At the HSE06 hybrid DFT level, Sn on In's site next to a vacancy of In in zinc-blende InP (F-43m) (in its lowest form at each charge) shows a (−/2−) defect level above the top of the valence band of 0.71 eV, a dε(-1/-2)/dP, referenced to the VBM of -34 meV/GPa and a pressure coefficient of EC − ε(-1/-2) of 123 meV/GPa. At the HSE06 hybrid DFT level, an O₂Ge-back-bonded Ge dangling bond near the GeO₂/Ge(001) interface of model 2 (1.1 Å into the amorphous GeO2 from interface 1, total charge 0, reaction: Ge-H → bare Ge + H on a nearby anion) (remark: one path at one site in one model; an end point may not be fully relaxed; the products have a lower arrangement; not checked against measurements) shows a back-reaction barrier, Eb,rev of 0.11 eV and an energy change of the reaction (products minus reactants) of 1.01 eV. At the HSE06 hybrid DFT level, the zirconium–nitrogen complex (Zr_La–N_O) in hexagonal La₂O₃ (charge +3, spin 1/2, on the O site with 4 La at a mean 2.39 Å, about C1 symmetry, nucleus: La with 6 O at 2.33 to 2.74 Å and 1 N at 2.57 Å, 2.57 Å from the atom with the most spin) (remark: the isotropic part lacks core polarization) shows an isotropic part of the ¹³⁹La hyperfine tensor of -9.65 MHz and a lanthanum-139 axial hyperfine parameter b (with A∥ = a + 2b) of 1.55 MHz. At the r2SCAN meta-GGA level, an O atom (bonded to 2 In and 1 Ga; 2.85 Å from the defect) at interstitial H (charge -1; as H on metal; nearest metals Ga at 1.7 Å, Zn at 1.7 Å, Ga at 2.5 Å, In at 3.5 Å and In at 3.6 Å) in a-InGaZnO (In:Ga:Zn = 2:3:1) (remark: such values missed their lab check; a learned potential made the glass; usually not the lowest form at this charge; includes a lasting rearrangement of the glass) shows an oxygen-17 quadrupolar coupling C_Q of 5.24 MHz and an electric-field-gradient (EFG) asymmetry η of 0.18. According to PBEsol on HSE06 geometries, Ni on Sn's site in rutile SnO2 (P42/mnm) (charge +1, spin 1/2, about C2v symmetry, nucleus: Sn with 6 O at 2.06 to 2.09 Å, 4.89 Å from the atom with the most spin, mean of 4 alike) (remark: the isotropic part lacks core polarization) has an isotropic component of the tin-119 hyperfine tensor of 17.0 MHz and an axial component b of the tin-119 hyperfine tensor (A∥ = A_iso + 2b) of -0.18 MHz. At the r2SCAN meta-GGA level, the zirconium–fluorine complex (Zr_Sc–F_O) in bixbyite Sc₂O₃ (ground-state configuration in each charge state) (remark: the supercell may bias an open shell's anisotropy; not checked against measurements) shows a min. slope of formation energy vs. (001) biaxial tensile strain across orientational variants of the defect, q = +1, EF = VBM of -70 meV/%, a largest (most positive) strain derivative of the formation energy among defect orientations, (001) biaxial tension, charge state +1, Fermi level at the valence band maximum of -63 meV/%, a rate of change of the formation energy with uniaxial-stress tensile strain along [110], q = +1, Fermi energy at the valence band edge, lowest value over orientations of -36 meV/% and a formation energy change per unit tensile strain under [110] uniaxial stress, highest value over orientations, q = +1, EF at the valence band maximum of -13 meV/%. At the RPBE//rev-vdW-DF2 level, the reaction AlH(N(CH3)2)2* → Al(N(CH3)2)2* + H* on Al-terminated NiAl(100) (remark: this method puts whole depositions too far uphill) shows a ΔE of reaction with adsorbates at infinite separation of -0.02 eV. According to HSE06 on r2SCAN+rVV10 geometries, antipolar orthorhombic (Pbca) HfO₂ doped with 12.5 cat.% Ti (lattice-matched to the polar phase's (111) plane under 0% biaxial strain, own minimum-energy orientation, cation disorder from a single Hf₂₈Ti₄O₆₄ SQS) (remark: not checked against measurements) has a highest occupied state relative to that of the polar Pca2_1 film (anion alignment) of -0.10 eV and a conduction band minimum relative to that of the polar Pca21 film (aligned at the anions) of -0.10 eV. At the PBEsol on r2SCAN+rVV10 geometries level, a shorted capacitor of polar (Pca21) Hf0.5Zr0.5O2 (001) between Ti-ended TiN(111) electrodes (8 cation planes thick, ordered alloy, rock-salt TiN strained to fit the film, abrupt single-domain model, polarization counted from cubic fluorite, with V in place of all the outermost cations and 1/2 O added for each outermost cation at its top interface, polarized away from the top interface) (remark: not checked against measurements; some inner layers became distorted; sensitive to spin) shows an E⊥ in the film (normal to the film plane, negative if opposing P) of -8.3 MV/cm. According to transition-state theory on r2SCAN+rVV10, the ligand transfer F* + SiCl3(CH3) → Cl* + SiFCl2(CH3), which hands Cl to a top Al atom (originally bonded to 5 F) on α-AlF3(01-12) at its fivefold site (1.92 nm² cell) (remark: this method missed its lab check on barriers; the products lie above the transition state) has a log10 of the gas-surface reaction rate per open site in s⁻¹ at 1 Torr and 350 °C, gas phase as the initial state of 4.0, a lg(k/s⁻¹) at 150 °C, reactant already adsorbed of 8.5, a lg(k/s⁻¹) at 250 °C, reactant already adsorbed of 9.2 and a lg(k/s⁻¹) at 350 °C, reactant already adsorbed of 9.6. At the HSE06 on r2SCAN geometries level, a Ga atom (bonded to 4 O; 2.48 Å from the defect) at interstitial H (charge -1; as a hydroxyl; nearest metals Ga at 2.4 Å, Ga at 2.5 Å, Ga at 2.8 Å, In at 2.9 Å and In at 3.2 Å) in amorphous InGaO_x (In/Ga = 1/2) (remark: such values missed their lab check; a learned potential made the glass; metals trap two of the electrons, and in HSE06 such forms are almost never as stable as charge +1; includes a lasting rearrangement of the glass; the sign means little, as η is near 1) shows a ⁷¹Ga quadrupole coupling constant (C_Q) of -15.2 MHz. At the r2SCAN+rVV10 level, the band of the Si-O stretch of OH bonded to Si (mixed with the motion of the slab's own bonds; the higher in wavenumber of 2 such; one mode per cell) at the reacting site after the step O-Ru(C5H5)* + H2O → O-Ru(OH)* + CpH (earlier: RuCp2 binds at O-H and loses Cp as CpH) on Q³ α-cristobalite SiO₂(101) surface (4.9 SiOH nm⁻²) (A_cell = 1.6 nm²) (remark: such values missed their lab check in r2SCAN+rVV10; the product may have lower forms) shows a harmonic frequency of 1042 cm^-1 and a harmonic freq. (deuterated, H → D) of 1011 cm^-1.